Within PET-OMat-S+D3(BJ) (machine-learned potential), SnMoS4 (P-6m2) (+3% uniaxial strain along [0001]) is found to have a strain-induced change in total energy of 2.487 meV atom⁻¹ and a uniaxial stress (tension positive) of 1.210 GPa.
Within SevenNet-l3i5 (machine-learned potential), In2N5Sc2Y (#44) (uniaxial [100] strain of +1%, laterally clamped) is found to have a strain-induced change in total energy of 1.225 meV atom⁻¹ and a uniaxial stress (tension positive) of 3.024 GPa.
Within DFT-PBEsol, Ag2ZnSnS4 (I-42m) (+0.75% biaxial strain in the (110) plane) is found to have a strain-induced change in total energy of 0.740 meV atom⁻¹ and a mean in-plane stress (negative in compression) of 0.772 GPa.
monoclinic sodium hydroxide (+1.5% equibiaxial strain in (010)) was studied in CHGNet 0.3.0 (machine-learned potential) (remark: doubtful), where its strain-induced change in total energy equals 0.633 meV atom⁻¹ and its mean in-plane stress (negative in compression) equals 0.540 GPa.
Within DFT-PBE, GeO6Si2 (#21) (ε_[100] = +1.6%, uniaxial) is found to have a strain-induced change in total energy of 1.331 meV atom⁻¹ and a uniaxial stress (tension positive) of 1.948 GPa.
Within PET-OMat-S (machine-learned potential), Al2InN5Sc2 (#71) (ε_[100] = +3%, uniaxial) is found to have a strain-induced change in total energy of 10.74 meV atom⁻¹ and a uniaxial stress (tension positive) of 10.39 GPa.
Within PET-OMAD-S (machine-learned potential), Li2NbO6Ta (#146) ((0001) in-plane biaxial strain of +2.4%, no out-of-plane cell relaxation) is found to have a strain-induced change in total energy of 9.125 meV atom⁻¹ and a mean in-plane stress (negative in compression) of 5.341 GPa.
Within rigid-ion Morse (force field), BaCaO6Ti2 (#99) (uniaxial [110] strain of +2%, laterally clamped) (remark: doubtful: it relaxed to a cell whose proportions differ from the given one's by over 8%) is found to have a strain-induced change in total energy of 4.654 meV atom⁻¹ and a uniaxial stress (tension positive) of 6.014 GPa.
Cd2MgS3 (#156) (+3.6% equibiaxial strain in (0001)) was studied in PET-OMat-S (machine-learned potential), where its strain-induced change in total energy equals 18.44 meV atom⁻¹ and its mean in-plane stress (negative in compression) equals 3.191 GPa.
Within MACE-MPA-0 (machine-learned potential), CoCu (#194) (+1% equibiaxial strain in (0001)) is found to have a strain-induced change in total energy of 2.925 meV atom⁻¹ and a mean in-plane stress (negative in compression) of 3.988 GPa.
AlN5Sc3Y (#44) (+1.2% equibiaxial strain in (010)) was studied in MACE-MPA-0 (machine-learned potential), where its strain-induced change in total energy equals 4.135 meV atom⁻¹ and its mean in-plane stress (negative in compression) equals 4.634 GPa.
Zr2VRu3Si3 (Amm2) (-2.4% biaxial strain in the (001) plane) was studied in MACE-MPA-0 (machine-learned potential), where its strain-induced change in total energy equals 18.23 meV atom⁻¹ and its mean in-plane stress (negative in compression) equals -8.231 GPa.
Within EAM (force field), Mo3W (#10) (+1.5% equibiaxial strain in (001)) is found to have a strain-induced change in total energy of 10.46 meV atom⁻¹ and a mean in-plane stress (negative in compression) of 7.002 GPa.
Within DFT-PBEsol, AlGaO3 (#31) (+0.5% equibiaxial strain in (001)) is found to have a strain-induced change in total energy of 0.025 meV atom⁻¹ and a mean in-plane stress (negative in compression) of 0.664 GPa.
titanium orthosilicate (#3) (strained +4.5% in shear between [100] and [001]) was studied in DFT-PBEsol, where its strain-induced change in total energy equals 1.985 meV atom⁻¹ and its τ equals 0.903 GPa.
Cu2FN (#115) ((001) in-plane biaxial strain of -2.4%, no out-of-plane cell relaxation) was studied in PET-MAD-S 1.6 (machine-learned potential), where its strain-induced change in total energy equals 9.296 meV atom⁻¹ and its mean in-plane stress (negative in compression) equals -5.704 GPa.